Computed values

When S vacancy in monoclinic NaSbS2 (C2/c) is calculated with r2SCAN with HSE06 band edges, the emission FWHM at 300 K for electron capture in charge state +2 is 0.38 eV.
We ran r2SCAN with HSE06 band edges on a vacancy on the strontium sublattice in trigonal SrMgZnF6 (P-31c) (in the growth that favours it most) (remark: further charges may be stable) and found that its formation energy at the VBM for charge state -1 is 4.87 eV and its formation energy at the VBM for charge state -2 is 7.87 eV.